First-principles data

Zr solute atom at the [1-10]-axis Σ11 symmetric tilt CSL boundary on the (113) plane of fcc Cu (1 solute atom per 0.85 nm²) was studied in r2SCAN (remark: not checked against measurements), where its free-surface segregation energy from a substitutional site in bulk Cu (negative if bound) (solute at its most stable site on either fracture surface) equals -0.55 eV.